Within LAK ΔSCF on r²SCAN geometries, an O atom (neighbours Ga at 1.82 Å (which has 4 O), Zn at 2.08 Å (4 O), Zn at 2.09 Å (4 O), In at 2.26 Å (4 O); 2.1 Å from the defect) at an O vacancy (charge 0; the missing O was bonded to 1 In and 2 Ga; nearest metals In at 1.6 Å, Ga at 1.7 Å, Ga at 2.2 Å, Zn at 3.4 Å and Zn at 3.5 Å) in amorphous oxide with a metal composition of In:Ga:Zn = 2:1:1 (remark: not checked against measurements; a learned potential made the glass) is found to have an O 1s XPS binding energy shift vs. the mean over O atoms in the defect-free film of 0.26 eV.

The etch step *GaF3 + *O + HF(g) + H2O(g) → *GaF3-F + *O-H + H2O(g) (HF splitting its H-F bond over GaF3 and O, with H2O as the proton's relay) on Ga$_{2}$O$_{3}$(010) (β phase) with a fluorinated surface of 2.9 terminal and 8.7 bridging F per square nanometre (lateral cell size: 1.37 nm²) was studied in r²SCAN+rVV10 (remark: the saddle covers only a later part of the step; the surface is metastable, as it has a lower form), where its Ga-F distance at the transition state (a bond that the reaction forms) equals 1.78 Å, its O-H distance at the TS (shorter of the two bonds formed) equals 0.98 Å, its O-H bond length at the saddle point, longer of two new bonds equals 1.19 Å, its scissile F–H bond length in the transition structure equals 1.89 Å and its scissile O–H bond length in the transition structure equals 1.26 Å.

An O atom (bonded to 2 In and 1 Ga at 1.85 to 2.20 Å) in amorphous In-Ga-Zn oxide (In:Ga:Zn = 3:2:1) (defect-free, quenched sample 7) was studied in LAK on r²SCAN geometries (remark: such values missed their lab check; a learned potential made the glass), where its oxygen-17 quadrupolar coupling C_Q equals -3.57 MHz.

The substitutional-interstitial Ru-O pair (Ru on the Co site) in Co (cobalt metal) in Fm$\bar{3}$m (108 sites, d = 3.07 Å, 3 shared host neighbours, O 6-fold coordinated by Co, parallel magnetic moments) was studied in r2SCAN meta-GGA, where its change in relaxation volume upon pair formation equals 0.0 Å3, its maximum displacement d$_{max}$ of the host atoms equals 0.18 Å, its QTAIM atomic charge q(Ru) equals -0.32 e, its shortest ruthenium-cobalt distance equals 2.50 Å, its Ru off-site displacement equals 0.04 Å and its QTAIM atomic charge q(O) equals -1.16 e.

Within rev-vdW-DF2//r²SCAN+rVV10, the reaction Sr(OiPr)* + F* → Sr vacancy + SrF(OiPr)(g) at a top Sr atom (originally bonded to 7 F) on SrF2(111) (1.29 nm² cell) (remark: not checked against measurements) is found to have an energy to desorb the etch product of 6.20 eV.

Within r2SCAN meta-GGA, the N knock-on in BN (boron nitride) (hexagonal BN structure, bonded to 3 B, 192-atom cell at 0 K, at r2SCAN+rVV10's lattice, kicked about 3° off [10-10], 57° from pointing at a bonded neighbour, on a line that passes 0.1 Å from the B atom 2.9 Å ahead, one trajectory after a recoil of 32.6 eV) (remark: not checked against measurements) is found to have an E$_{stored}$ (relaxed defect configuration) of 10.12 eV.

Within PBEsol ΔSCF on r²SCAN+rVV10 geometries, a Cl atom (bonded to Al of the surface) of reacted WCl6 (split into Cl5OW (with O from the slab, on Al) and Cl (on Al)) on bare α-Al2O3(0001) (coverage 0.73 per nm²) (remark: its lab check passed, but had no case like this; other products may be lower) is found to have a binding energy E$_{b}$ of the chlorine 2p3/2 level with respect to the vacuum level of the surface without adsorbates (calibrated to one measured line) of 203.93 eV.

Within r²SCAN+rVV10//rev-vdW-DF2, SiHCl$_{3}$* dissociation to SiHCl$_{2}$* + Cl* on the (112) face of Si-terminated tetragonal MoSi$_{2}$ carrying 8.1 CO per nm² (periodic surface cell of 1.24 square nanometres) (remark: the same calculation in rev-vdW-DF2 missed its lab check on clean surfaces' barriers; the surface itself rearranges; the layer rearranges into a lower form than its reference; an adsorbed state may be short-lived; the layer has a lower arrangement that the search missed; the barrier may be too high, as the path starts above the reactants' lowest state; counts from the reactant's rearranged layer; the top may be too high, as its layer is in a higher form than the reactant's; may include a further rebuilding of the surface; a lower path, on which other bonds change too, may exist) is found to have an E$_{TS}$ − E$_{IS}$, with the adsorbed reactant as initial state of 2.02 eV.

Dissolved Cr in Ta2C in P-3m1 (rich limits set by the pure elements or spontaneous vacancies, ignoring other compounds) was studied in r2SCAN meta-GGA (remark: this method missed its lab check), where its activation energy for Ta-vacancy-mediated diffusion at equilibrium under Ta-rich conditions, referenced to the most stable site equals 8.42 eV and its activation energy for Ta-vacancy-mediated diffusion at equilibrium under C-rich conditions, referenced to the most stable site equals 7.32 eV.

the gas-phase protolysis Cu(P(CH3)3)Cp + CH3OH → Cu(P(CH3)3)(CH3O) + CpH was studied in PBE0-D3(BJ)//ωB97X-D3(BJ) (remark: the same calculation in ωB97M-V missed its lab check on activation energies; the saddle lies below the separated products), where its 298 K activation enthalpy for the singlet channel measured from the separated-reactant asymptote equals 47.5 kJ/mol.

Within r²SCAN ΔSCF on r²SCAN+rVV10 geometries, a Sn atom (in C2H8NOSn; bonded to O and N, and to 3 O of the surface) of the adsorbed product of the step (O)2Sn(NMe2)2* + H2O → (O)2Sn(NMe2)(OH)* + HNMe2 (earlier: Sn(NMe2)4 binds at O-H and loses NMe2 as HNMe2, then the grafted group loses NMe2 as HNMe2 to another O-H) on hydroxylated rutile SnO$_{2}$(110) slab, 4.7 terminal OH and 4.7 μ-OH per nm² (surface coverage 0.78 nm⁻²) (remark: its lab check passed, but had no case like this; one NMe2 had taken a further hydrogen beforehand, which the equation doesn't show; the product may have lower forms) is found to have a tin 3d5/2 core-electron binding energy shift (ΔCEBE) from the same level in the substrate of 0.42 eV, an initial-state contribution to the substrate-referenced tin 3d5/2 binding-energy shift of 0.21 eV and a screening component of the substrate-referenced tin 3d5/2 binding-energy shift of 0.21 eV.

Within DD-PBE0 on HSE06 geometries, a Hg-on-Si substitution in β-trisilicon tetranitride (charge -3, spin 1/2, about Cs symmetry, nucleus: N with 3 Si at 1.74 to 1.79 Å, 2.61 Å from the atom with the most spin) (remark: this charge is never the stable one) is found to have an isotropic hyperfine parameter A$_{iso}$ of ¹⁴N of 9.15 MHz, a nitrogen-14 anisotropic hyperfine parameter (A∥ − a)/2 of 4.48 MHz, a C$_{Q}$(¹⁴N) of -2.03 MHz and an integrated spin magnetization in the atom's Voronoi volume of 0.086 electrons.

Ti on Hf's site next to interstitial O in HfO2 in Pca21 (charge +1, spin 1/2, about C1 symmetry, nucleus: O with 3 Hf at 2.05 to 2.13 Å and 1 Ti at 2.70 Å, 2.52 Å from the atom with the most spin) was studied in HSE06 hybrid DFT (remark: this charge is never the stable one; the electron may be partly the host's own), where its ¹⁷O A$_{iso}$ equals -7.64 MHz, its uniaxial hyperfine constant b of the oxygen-17 nucleus (A∥ = a + 2b) equals -4.22 MHz, its quadrupolar coupling constant χ of oxygen-17 equals -0.90 MHz, its EFG asymmetry parameter η equals 0.45, its integrated spin magnetization in the atom's Voronoi volume equals 0.022 electrons and its PAW-sphere s spin population of the atom equals 0.001 electrons.

Within r2SCAN meta-GGA, an In atom (bonded to 5 O; to 6 O without the defect; 3.60 Å from the defect) at interstitial H (charge -1; as H on metal; nearest metals Ga at 1.7 Å, In at 1.9 Å, Ga at 3.1 Å, Ga at 3.2 Å and In at 3.2 Å) in amorphous indium gallium oxide with an atomic In:Ga ratio of 1:2 (remark: not checked against measurements; a learned potential made the glass; usually not the lowest form at this charge; includes a lasting rearrangement of the glass; without the cell's charged background, about 0.2 eV higher per unit of positive charge; with the core hole its sign may differ) is found to have an initial-state In 1s binding energy relative to the average for indium in the defect-free film of 0.26 eV and a ΔE$_{B}$(In 1s, initial state) with respect to the same site in the defect-free cell of -0.01 eV.

One Kr atom in amorphous phase of MgAl$_{2}$O$_{4}$ (most stable location in one simulation box, center-to-nearest-atom distance in undisturbed glass: 1.63 Å, shortest contact: Kr···O 2.63 Å) was studied in r²SCAN on r²SCAN+rVV10 geometries (remark: not checked against measurements; a learned potential made the glass; bonds of the glass change), where its E(host + dissolved gas) − E(host) − E(free gas) equals 3.10 eV.

a self-supporting (101)-cut sheet of tetragonal anatase (I41/amd) TiO$_{2}$ made up of 6 layers of cations (unpassivated slab, 2×1 in-plane supercell, 1 Al in place of Ti and 1 H interstitial per 39 Å², dopants mid-slab) was studied in r²SCAN+rVV10 (remark: not checked against measurements; the k-mesh can miss a band edge), where its ionisation potential averaged over the two faces equals 7.69 eV, its electron affinity referenced to the mean vacuum level of the two surfaces equals 4.99 eV and its calculated VBM–CBM gap (counting any surface states) equals 2.70 eV.

Ba/Nb co-substituted ZrO$_{2}$ (monoclinic, P21/c) with cation fractions of 3.12% and 6.25%, respectively (cell and ions relaxed to zero stress, single Zr$_{29}$Nb$_{2}$BaO$_{64}$ SQS cell) was studied in HSE06 on r²SCAN+rVV10 geometries (remark: not checked against measurements), where its calculated VBM–CBM gap (counting any defect levels) equals 4.35 eV.

the reaction chd* → cyclo[CH2CHCHCHCHCH]* + H* on Mo(110) precovered with 2.3 acac per nm² (1.75 nm² cell, acac: acetylacetonate, chd: 1,3-cyclohexadiene) was studied in optB88-vdW//rev-vdW-DF2 (remark: the same calculation in rev-vdW-DF2 missed its lab check on clean surfaces' barriers; the layer has a lower arrangement that the search missed; the clean surface's cell may differ in width), where its ΔE$_{TS}$ relative to the clean surface (gas-phase reference for both) equals 1.15 eV.

Within r2SCAN meta-GGA, an O atom (bonded to 3 In and 1 Ga; 3.10 Å from the defect) at an O vacancy (charge 0; the missing O was bonded to 2 In and 2 Ga; nearest metals Ga at 1.5 Å, Ga at 1.7 Å, In at 2.5 Å, In at 2.7 Å and In at 3.6 Å) in amorphous indium gallium oxide with an atomic In:Ga ratio of 3:1 (remark: not checked against measurements; a learned potential made the glass; with the core hole its sign may differ) is found to have an initial-state O 1s binding energy relative to the average for oxygen in the defect-free film of -0.24 eV and a ΔE$_{B}$(O 1s, initial state) with respect to the same site in the defect-free cell of -0.16 eV.

A H interstitial adjacent to Si on the Hf site in hafnon (hafnium orthosilicate) (q = +2, S = 1/2, approximately C1 symmetry) was studied in DD-PBE0 on HSE06 geometries, where its net spin magnetization summed over all H sites equals 0.00 electrons, its net spin magnetization summed over all Hf sites equals -0.01 electrons, its net spin magnetization summed over all O sites equals 1.03 electrons and its net spin magnetization summed over all Si sites equals -0.01 electrons.

Within optB88-vdW//rev-vdW-DF2, H transfer to the surface, BH$_{2}$OC(CF$_{3}$)(CHC(CF$_{3}$)(O))* → BHOC(CF$_{3}$)(CHC(CF$_{3}$)(O))* + H*, on Cu(111) (remark: the same calculation in rev-vdW-DF2 missed its lab check; a lower, chelated state may have been missed) is found to have an E$_{TS}$ − E$_{IS}$, with the adsorbed reactant as initial state of 0.53 eV.

Within r²SCAN on r²SCAN+rVV10 geometries, the reaction S-S + NH3 → S-NH2 + H-S of one molecule with one S-S bond in amorphous phase of GeS$_{2}$ (one 2.02 Å bond taken as representative, with the attacked S bonded to 1 S and 1 Ge and the leaving S bonded to 1 S and 1 Ge at an angle of 105° to the bond) (remark: not checked against measurements; a learned potential made the glass) is found to have a ΔE(free molecule + empty glass → pre-reaction complex) of -0.14 eV.

Within ωB97M-V//ωB97X-D3(BJ), the gas-phase dissociative ionization e⁻ + P(SiMe3)Cl2 → P(SiMe3)Cl + Cl⁺ + 2 e⁻ (remark: not checked against measurements) is found to have a thermochemical threshold at 0 K of 16.44 eV.

An O atom (bonded to 3 Ga; 3.26 Å from the defect) at an O vacancy (charge +2; the missing O was bonded to 1 In and 2 Ga; nearest metals In at 2.3 Å, Ga at 2.5 Å, Ga at 2.9 Å, Ga at 3.1 Å and Ga at 3.3 Å) in amorphous In-Ga oxide (In:Ga = 1:5) was studied in HSE06 on r²SCAN geometries (remark: such values missed their lab check; a learned potential made the glass; includes a lasting rearrangement of the glass), where its oxygen-17 quadrupolar coupling C_Q equals 6.87 MHz.